DFT results

Calculations on an O atom (bonded to 1 In and 3 Zn; 3.07 Å from the defect) at an O vacancy holding one H (charge +1; as H on metal; the missing O was bonded to 1 In, 1 Ga and 2 Zn; nearest metals Zn at 2.1 Å, Ga at 2.1 Å, In at 2.1 Å, Zn at 2.3 Å and Zn at 3.3 Å) in amorphous InGaZnO4 with HSE06 on r2SCAN geometries (remark: such values missed their lab check; a learned potential made the glass) yield a quadrupole coupling C_Q of ¹⁷O of 3.15 MHz.